MnTeMoO6 (space group P2_12_12) by HSE03 (remark: not the ground state) -> total magnetic moment per atom 0.56 μ_B/atom
BaYLiSe3 (space group P2_1/m) by HSE06 -> E_form -2.06 eV atom⁻¹
Ti3TaC2N2 (space group R-3m), neutral hydrogen interstitial, 32-atom supercell by r²SCAN -> density of states within about 0.4 eV of the Fermi energy 0.345 states/eV per atom
Co2IrNi3GeSi5 (space group Pmm2) by MACE-MPA-0 (machine-learned potential) -> E_form -0.38 eV atom⁻¹
In2Ga6P7As (space group Cm), neutral P-on-Ga antisite (site 4 of 4), 32-atom cell by TASK (remark: doubtful) -> total magnetic moment per cell 0.222 μB, highest spin moment of any atom 0.035 μB
RbCuMnTeS (space group C2221) by PBEsol (remark: not the ground state; doubtful: the gap is so narrow that the bands may be crossed or inverted) -> calculated band gap Eg 0.10 eV
LaPtAuAl5 (space group Imm2) by TM (remark: doubtful: it includes the strain energy of another functional's geometry) -> E_form -0.63 eV atom⁻¹
Ti2Ni2GeSi (space group Pmc21) by PBEsol -> cell volume per atom 13.1 Å³ per atom
Ti13Ni2 (space group P-1), (010) surface, 12.8 Å thick film by PBEsol -> density of states within about 0.2 eV of the Fermi energy 1.354 states/eV per atom
In6P2As3Sb (space group P1), selenium substituting for phosphorus (site 1 of 2), 1 out of 4 by LDA (remark: doubtful: it includes the strain energy of another functional's geometry) -> substitution energy -0.21 eV
Mg2Pt (space group I4/mcm), (101) surface, 14.7 Å thick film by LDA (remark: doubtful: it includes the strain energy of another functional's geometry) -> specific surface energy 1.31 J/m^2
Cu5Al4 (space group I4/mmm), (110) surface, 5.6 Å thick film by HSE06 (remark: doubtful: the k-mesh, or the interpolation on it, may be too coarse) -> workfunction 4.33 eV